First-principles data

Calculations on GaN (wurtzite), Sc content 50% of cation sites ((0001) film at +3% biaxial strain, one quasi-random Ga24Sc24N48 cell) with PBEsol (remark: not checked against measurements) yield a static dielectric constant perpendicular to c at fixed strain of 12.63 and a static relative permittivity εr along c at constant strain of 24.58.